Formula & Space group & Case & Functional & Remark & Result \\
\hline
silicon carbide (SiC) & P6$_{3}$mc, hexagonal & As substituting for C at the (0001) triple Shockley-type stacking fault, (5,3) in Zhdanov notation,, charge state +1 in 4H, measured from its bulk cubic site on whichever side of the polar fault is lower in energy, Zhdanov numbers listed towards the Si-terminated face & PBEsol on rescaled r2SCAN geometries (VASP) & not checked against measurements; uncertain by about 0.01 eV from the potential step across the fault & site energy at 0.9 Å from the fault center toward the cation face (cubic stacking) 0.236 eV; E$_{site}$ (cubic stacking, 1.6 Å from the fault midplane toward the anion face) 0.179 eV; E$_{site}$ (cubic stacking, 4.1 Å from the fault midplane toward the anion face) 0.115 eV \\
germanium (Ge) & Fd$\bar{3}$m, cubic & Al_Ge at the (111) intrinsic stacking fault, q = -1, with respect to the same defect in the bulk & HSE06 on r2SCAN geometries (VASP) & not checked against measurements & E$_{site}$ at d = 0.4 Å from the fault center (hexagonal layer) 0.001 eV; E$_{site}$ at d = 2.9 Å from the fault center (hexagonal layer) -0.005 eV \\
gallium arsenide (GaAs) & F$\bar{4}$3m, cubic & Ca substituting for Ga at the (110) antiphase boundary, after lateral translation from the ideal structure, q = -1, ΔE = E(defect at fault) − E(defect in bulk) & HSE06 on r2SCAN geometries (VASP) & not checked against measurements; the reference site may not be converged & segregation energy at a site with 1 gallium and 3 arsenic neighbours, 0.9 Å from the fault centre 0.920 eV; E$_{site}$ at d = 3.0 Å from the fault center (next to 4 As) -0.235 eV \\